{"compound": "NaGdSe2", "space_group": "R-3m", "method": "HSE06", "theoretical band gap [eV]": 2.71}